Within PET-MAD-S 1.6 (machine-learned potential), Au5Ag6Sn [Immm] is found to have a formation energy per atom of -0.03 eV atom⁻¹.